B10 C10 Li14 Pt5 (R$\bar{3}$m) by r2SCAN+D4 => volume 9 Å3/atom
O2 Sr3 Te1 (Immm) by r2SCAN+rVV10 => volume 24 Å3/atom